Simulation summary

When triclinic C12H13CuN3O8 in No. 2 is calculated with r²SCAN+rVV10 shifted to the HSE06 gap, the absorption threshold for vertical transitions at α = 1 μm⁻¹ is 4.10 eV, the calculated blueshift of the absorption onset from the bandgap is 0.45 eV, the absorption threshold for vertical transitions at α = 10 μm⁻¹ is 4.60 eV, the direct-transition absorption coefficient α(589 nm) is 0.00 per μm and the η_max of an ideal 0.5 μm thick solar cell (direct transitions only) is 0.1 %.
When 99Ru Mössbauer spectroscopy of 6H-Ba3NdO9Ru2 is calculated with r²SCAN, the isomeric shift of ruthenium referred to Ru metal is -0.06 mm/s, the nuclear quadrupole coupling constant of ruthenium is -0.77 mm/s, the electric field gradient V_zz at Ru is -9.94 ×10²¹ V/m² and the Ru-site field-gradient asymmetry parameter is 0.08.
We ran r²SCAN on BaZnGeO4 in P63 and found that its energy above hull (E_hull) is 17 meV/atom, its energy of cohesion is 4.94 eV atom⁻¹ and its density is 5.07 g/cc.
When orthorhombic F8LaNa2Tl in No. 47 is calculated with r²SCAN, the electron effective mass m_n* (density of states) is 1.0 m₀, the effective density of states in the conduction band at 300 K is 2.6e+19 per cm³, the energy separation to the next conduction band is 3.46 eV, the valence-band hole effective mass is 3.9 m₀, the valence band DOS mass is 12 m₀ and the valence band effective density of states N_v at 300 K is 9.9e+20 per cm³.
When rhombohedral As2LaRh in No. 166 is calculated with r²SCAN, the CIE L* is 75, the CIELAB a* is 1, the CIE b* is 4 and the C* value in CIELAB color space is 4.
When monoclinic BCs2NaP2 in No. 12 is calculated with r²SCAN+rVV10, the minimum B–P interatomic distance is 1.77 Å, the minimum Na–P interatomic distance is 2.90 Å and the minimum Cs–B interatomic distance is 3.36 Å.
We ran HSE06 on Cs2SrZn3F12 in R-3m and found that its calculated spin-resolved band gap (one channel) is 7.90 eV.
When orthorhombic Hf2S2Se in No. 71 is calculated with r²SCAN, the average Bader volume of Hf is 13.1 Å^3, the average Bader volume of Se is 28.4 Å^3 and the average Bader volume of S is 24.6 Å^3.
We ran r²SCAN on tetragonal As4Ba2Pt3Rh in No. 115 and found that its plasma frequency is 4.11 eV, its Fermi velocity v_F (rms) is 4.99 ×10⁵ m/s, its product of electrical resistivity ρ and carrier mean free path λ is 15.7 ×10⁻¹⁶ Ω m², its lowest plasma frequency ω_p is 1.76 eV, its maximum plasma frequency is 4.88 eV and its ρ × λ (best axis) is 11.1 ×10⁻¹⁶ Ω m².
We ran r²SCAN on monoclinic Ba2Ag5CmS6 in No. 12 and found that its magnitude of the Cm spin magnetic moment with spin-orbit coupling is 6.52 Bohr magnetons.
We ran r²SCAN+rVV10 on NaSc3Cl8 in R-3m and found that its DOS at the Fermi level is 0.25 per eV per atom.
When HfTi4Mn in C2/m is calculated with r²SCAN, the DOS at the Fermi level is 0.71 per eV per atom.
When TlMnZrF7 in Cmcm is calculated with r²SCAN+U, the site-averaged Mn spin moment (incl. induced contributions) is 5 Bohr magnetons.
We ran r²SCAN+rVV10 on monoclinic Br7InTl4 in No. 12 and found that its energy above hull (E_hull) is 55 meV/atom, its energy of cohesion is 2.80 eV atom⁻¹, its density is 6.04 g/cc and its formation energy per atom including spin-orbit coupling is -0.874 eV atom⁻¹.
When orthorhombic Cl2O2Pu in No. 62 is calculated with r²SCAN, the a-axis hole mass m_h,a is 3.2 m₀, the m_h* (∥ b) is 6.9 m₀ and the hole effective mass along the c axis is 7.0 m₀.
We ran r²SCAN on B2 AgZn and found that its absorption cross section per particle volume (C_abs/V) for a small sphere immersed in water, 400 to 700 nm is 22 μm²/μm³ and its absorption cross section per particle volume (C_abs/V) for a small sphere immersed in water, 700 to 1350 nm is 0.49 μm²/μm³.